Computed values

Within r²SCAN, tetragonal Fe₂Hf₂In (No. 127) (on the lattice of Ti2Fe2In) is found to have an average DOS within approximately ±0.2 eV of the Fermi level of 0.527 states/eV per atom, a spin polarization around the Fermi energy of -15.84 % and a largest on-site spin moment of 1.934 Bohr magnetons. Within HSE06, tetragonal CoGeMn₂ (No. 123) (-1.5% biaxial strain in the (001) plane) (remark: doubtful: it relaxed to a cell whose proportions differ from the given one's by over 8%) is found to have an average DOS within approximately ±0.2 eV of the Fermi level of 0.291 states/eV per atom, a spin polarization around the Fermi energy of -12.52 %, a largest on-site spin moment of 4.193 Bohr magnetons, a strain energy of 1.934 meV/atom and a mean in-plane normal stress in the tension-positive convention of -1.674 GPa. hexagonal Al₃CoCu₂Sc₃ (No. 189) was studied in vdW-DF, where its average DOS within approximately ±0.2 eV of the Fermi level equals 0.932 states/eV per atom. monoclinic CN₃Nb₂Ta₂ (No. 8) was studied in HSEsol, where its average DOS within approximately ±0.2 eV of the Fermi level equals 0.256 states/eV per atom. orthorhombic PtU (No. 63) (+1.2% biaxial strain in the (001) plane) was studied in PBEsol, where its average DOS within approximately ±0.2 eV of the Fermi level equals 2.163 states/eV per atom, its mean magnitude of the group velocity on the Fermi surface equals 1.383 10⁵ m/s, its spin polarization around the Fermi energy equals 38.57 %, its strain energy equals 3.554 meV/atom and its mean in-plane normal stress in the tension-positive convention equals 2.490 GPa. Within OFR2, 1T-TaTe2 (P-3m1) is found to have an average DOS within approximately ±0.2 eV of the Fermi level of 0.612 states/eV per atom and a mean magnitude of the group velocity on the Fermi surface of 4.871 10⁵ m/s. Within r²SCAN, trigonal As₃B₂Ga₂Sb (No. 156) (-1% biaxial strain in the (10-10) plane) is found to have an average DOS within approximately ±0.2 eV of the Fermi level of 0.135 states/eV per atom, a strain energy of 2.118 meV/atom and a mean in-plane normal stress in the tension-positive convention of -1.896 GPa. Within HSE06, hexagonal Fe₂SbZr (No. 194) (remark: not the ground state) is found to have an average DOS within approximately ±0.2 eV of the Fermi level of 0.384 states/eV per atom, a spin polarization around the Fermi energy of -53.24 % and a largest on-site spin moment of 2.996 Bohr magnetons. Within rVV10, rhombohedral Ir₂LiSc₄ (No. 166) is found to have an average DOS within approximately ±0.2 eV of the Fermi level of 0.874 states/eV per atom. orthorhombic BaO₄Pd₃ (No. 65) was studied in PBEsol, where its average DOS within approximately ±0.2 eV of the Fermi level equals 0.716 states/eV per atom. Within r²SCAN, rhombohedral Co₃MoSi₄ (No. 146) (+3% biaxial strain in the (10-10) plane) (remark: doubtful: the average over energy may be far from the value at the Fermi level itself, and can even change the other way) is found to have an average DOS within approximately ±0.2 eV of the Fermi level of 0.698 states/eV per atom. CoNiGe2Si2 (R3m) (at 7.5 GPa) was studied in WC, where its average DOS within approximately ±0.2 eV of the Fermi level equals 0.193 states/eV per atom. rhombohedral Bi₃S₄ (No. 166) (-1.6% biaxial strain in the (0001) plane) was studied in rVV10, where its average DOS within approximately ±0.2 eV of the Fermi level equals 0.370 states/eV per atom and its mean in-plane normal stress in the tension-positive convention equals -1.167 GPa. Within PBEsol, trigonal Au₂Co₂In₃Sb₃ (No. 156) is found to have an average DOS within approximately ±0.2 eV of the Fermi level of 0.565 states/eV per atom, a G_VRH of 26.23 GPa, a Young's modulus (Voigt–Reuss–Hill average) of 72.03 GPa, an elastic modulus C11 of 128.9 GPa, an elastic modulus C12 of 88.01 GPa and an elastic modulus C13 of 73.14 GPa. W8Pt (I4/mmm) was studied in LAK, where its average DOS within approximately ±0.2 eV of the Fermi level equals 0.685 states/eV per atom. Within SOGGA, tetragonal Al₈Pb (No. 139) is found to have an average DOS within approximately ±0.2 eV of the Fermi level of 0.413 states/eV per atom. Within v2-sregTM, hexagonal BaRh₂Sn (No. 194) is found to have an average DOS within approximately ±0.2 eV of the Fermi level of 0.675 states/eV per atom. tetragonal AlGaInSb₃ (No. 107) was studied in r²SCAN-L, where its average DOS within approximately ±0.2 eV of the Fermi level equals 0.479 states/eV per atom. Within MS-PBEl, tetragonal In₄V₅ (No. 139) is found to have an average DOS within approximately ±0.2 eV of the Fermi level of 0.549 states/eV per atom. monoclinic Al₅TiZn₂ (No. 12) (+2% biaxial strain in the (010) plane, other dimensions held) was studied in HSEsol, where its average DOS within approximately ±0.2 eV of the Fermi level equals 0.247 states/eV per atom, its strain energy equals 8.239 meV/atom and its mean in-plane normal stress in the tension-positive convention equals 4.035 GPa. Within TASK, rhombohedral BrHN₂Pb₄ (No. 166) is found to have an average DOS within approximately ±0.2 eV of the Fermi level of 0.072 states/eV per atom. Within TASK, monoclinic Au₃GaMn (No. 11) (no spin) is found to have an average DOS within approximately ±0.2 eV of the Fermi level of 1.248 states/eV per atom. Within PBEsol, Ti2FeCoNi2GaAl (Pmm2) is found to have an average DOS within approximately ±0.2 eV of the Fermi level of 0.777 states/eV per atom, a spin polarization around the Fermi energy of 11.54 % and a largest on-site spin moment of 0.668 Bohr magnetons. hexagonal Nb₃Ni₂ (No. 194) (+1.12% shear strain between [11-20] and [0001]) was studied in HSE06, where its average DOS within approximately ±0.2 eV of the Fermi level equals 0.733 states/eV per atom, its strain energy equals 0.485 meV/atom and its τ equals 0.858 GPa.